formula & method & remark & result \\
\hline
direct dissociation of CF* to adsorbed C and adsorbed F over Rh(111) & optB88-vdW//rev-vdW-DF2 & the same calculation in rev-vdW-DF2 missed its lab check & energy barrier for the surface reaction from the adsorbed initial state 1.47 eV \\
splitting of CH2NH* into co-products CH2* and NH* on the (10-15) face of ruthenium & RPBE//rev-vdW-DF2 & - & energy barrier for the surface reaction from the adsorbed initial state 1.47 eV; apparent activation barrier, referenced to the gas-phase reactant -0.17 eV \\
the reaction Al(N(CH3)2)(CH3)* → Al(N(CH3)2)* + CH3* on Al-terminated γ-TiAl(110) & optB88-vdW//rev-vdW-DF2 & the same calculation in rev-vdW-DF2 missed its lab check; only an estimate, as no saddle converged & energy barrier for the surface reaction from the adsorbed initial state 0.90 eV \\
loss of one H atom from adsorbed CH3C(CH2)O to the Mo(110) surface, leaving CH3C(CH)O* and H* & RPBE//rev-vdW-DF2 & - & energy barrier for the surface reaction from the adsorbed initial state 0.47 eV \\